Simulation summary

## KAuS2 (space group P4/mbm)
r²SCAN results
density: 5.02 g/cm³
energy above competing phases: -23 meV/atom
cohesive energy: 3.25 eV/atom

## CsNb9S18 (space group P-6m2)
PBEsol results
density: 3.37 g/cm³
states at Fermi level: 0.48 per eV per atom

## RbGaBr4 (space group Pnma)
r²SCAN+rVV10 results
density: 3.77 g/cm³
energy above competing phases: 11 meV/atom
cohesive energy: 2.99 eV/atom

## (NO2)ClF4 (space group I4/mcm)
r²SCAN+D4 results
density: 2.33 g/cm³
energy above competing phases: 40 meV/atom